DFT results

crystal; system; method; remark; (2+/+) thermodynamic transition level above the valence band edge [eV]; (2+/+) thermodynamic transition level below the conduction band edge [eV]
GaN; Cd_{Ga}–V_{Ga} center, total spin moment of 2 μB in the +2 charge state and 1 μB in the +1 charge state; HISS; "the same atoms are lower as another defect; this method missed its lab check"; 0.99; 3.07